Computed values

formula; symmetry; method; mean atomic volume [Å³/atom]
Re2MoO9; No. 65; DFT (PBE); 15.1